First-principles data

SnSO5 (C2/c, #15) by r2SCAN (remark: doubtful) => reciprocal of the direction-averaged inverse hole effective mass 5.556 m_0
ScAlGe (P4/nmm), (100) surface, 7.7 Å film by HSE06 => work function Φ 3.82 eV